Q: What does r²SCAN give for LiPdIn2 (Fm-3m) (remark: not checked against measurements)?
A: The spin-summed Fermi surface area is 25.3 Å⁻², the mean Fermi velocity vF is 12.2 ×10⁵ m/s and the N(EF) is 0.253 states/(eV atom).

Q: What does HSE give for Pb (Fm-3m) (remark: not checked against measurements; the lattice has imaginary phonons at 295 K in one or more functionals)?
A: The spin-summed Fermi surface area is 37.6 Å⁻², the mean Fermi velocity vF is 16.1 ×10⁵ m/s and the N(EF) is 0.461 states/(eV atom).

Q: What does r²SCAN give for Ta3Be2 (P4/mbm) (remark: not checked against measurements)?
A: The spin-summed Fermi surface area is 32.2 Å⁻², the mean Fermi velocity vF is 4.42 ×10⁵ m/s and the N(EF) is 0.698 states/(eV atom).

Q: What does LAK give for rock-salt tantalum carbide (remark: not checked against measurements)?
A: The spin-summed Fermi surface area is 43.9 Å⁻², the mean Fermi velocity vF is 10.6 ×10⁵ m/s and the N(EF) is 0.290 states/(eV atom).

Task: estimate the r2SCAN + SOC result for SrAg₅ (P6/mmm) (remark: not checked against measurements).
Answer: spin-summed Fermi surface area 25.5 Å⁻², mean Fermi velocity vF 10.2 ×10⁵ m/s and N(EF) 0.357 states/(eV atom)

Task: estimate the RPBE result for Heusler Ni2HfAl (Fm-3m) (remark: not checked against measurements).
Answer: spin-summed Fermi surface area 31.6 Å⁻², mean Fermi velocity vF 4.18 ×10⁵ m/s and N(EF) 0.721 states/(eV atom)

Q: What does r2SCAN + SOC give for Mo (Im-3m) (remark: not checked against measurements)?
A: The spin-summed Fermi surface area is 48.4 Å⁻², the mean Fermi velocity vF is 9.49 ×10⁵ m/s and the N(EF) is 0.540 states/(eV atom).

Task: estimate the TASK result for delta-Pd₂Al₃ (remark: not checked against measurements).
Answer: spin-summed Fermi surface area 20.4 Å⁻², mean Fermi velocity vF 11.1 ×10⁵ m/s and N(EF) 0.198 states/(eV atom)

Q: What does HSE give for auricupride (Cu₃Au) (remark: not checked against measurements)?
A: The spin-summed Fermi surface area is 32.2 Å⁻², the mean Fermi velocity vF is 13.0 ×10⁵ m/s and the N(EF) is 0.215 states/(eV atom).

Task: estimate the TASK result for bcc vanadium (remark: not checked against measurements).
Answer: spin-summed Fermi surface area 85.5 Å⁻², mean Fermi velocity vF 5.09 ×10⁵ m/s and N(EF) 1.55 states/(eV atom)

Q: What does LAK give for A15 Mo₃Al (remark: not checked against measurements)?
A: The spin-summed Fermi surface area is 21.8 Å⁻², the mean Fermi velocity vF is 5.17 ×10⁵ m/s and the N(EF) is 0.443 states/(eV atom).

Q: What does HSE give for Al2Ti (Cmmm) (with the a axis shorter than b) (remark: not checked against measurements)?
A: The spin-summed Fermi surface area is 16.3 Å⁻², the mean Fermi velocity vF is 6.45 ×10⁵ m/s and the N(EF) is 0.268 states/(eV atom).